First-principles data

| formula | functional | remark | result |
|---|---|---|---|
| monolayer antimonene on Cr(110) | r2SCAN+rVV10 with HSE06 band edges | this method failed a lab check: a barrier's change between two contacts, against spectra | E<sub>c</sub> − E<sub>F</sub> at the interface 0.812 eV; E<sub>F</sub> − E<sub>v</sub> at the interface 0.657 eV |
| Pm-3m Ni3Si(100) on P42/mmc PtS(101) | r2SCAN+rVV10 | - | shortest interatomic distance across the interface 2.10 Å; dipole-induced potential shift at the interface -0.05 eV |